{"formula": "Rh", "sg": "Fm-3m", "case": "free-standing 0.43 nm diameter [111] nanowire, 7 atoms per repeat, in a competing spin state with moments of up to 1.38 μB that sum to 9.28 μB", "xc": "RPBE on rescaled r2SCAN geometries", "remark": "not checked against measurements; functionals differ widely on its moments; another spin state competes", "ballistic conductance per unit cross-sectional area along the wire at 300 K [×10¹⁵ S/m²]": 1.36}
{"formula": "TiN", "sg": "Fm-3m", "case": "isolated [111] nanowire with a diameter of 0.48 nm, made, one 14-atom Ti₇N₇ unit per period, alternative magnetic configuration with atomic moments totaling 0.23 μB, the largest 0.1 μB", "xc": "PBEsol on rescaled r2SCAN geometries", "remark": "not checked against measurements; another spin state competes", "ballistic conductance per unit cross-sectional area along the wire at 300 K [×10¹⁵ S/m²]": 0.392}
{"formula": "TaN", "sg": "P-6m2", "case": "free-standing 0.57 nm diameter [10-10] nanowire, 12 atoms per repeat, as Ta6N6, in a competing nonmagnetic state", "xc": "r2SCAN", "remark": "not checked against measurements; not relaxed again in its lowest spin state; another spin state competes; the magnetic state may be spurious", "ballistic conductance per unit cross-sectional area along the wire at 300 K [×10¹⁵ S/m²]": 0.0097}